Computed values

We ran r2SCAN on Th3WN6 in Cmc21 and found that its volume per atom is 16 Å³ per atom. When Rb3GeSe3 in C2/m, No. 12 is calculated with r2SCAN+rVV10, the volume per atom is 34 Å³ per atom. When LaScAl6 in P-6m2 is calculated with r2SCAN, the volume per atom is 20 Å³ per atom. When BaAg12 in I4/mmm, No. 139 is calculated with r2SCAN, the volume per atom is 20 Å³ per atom.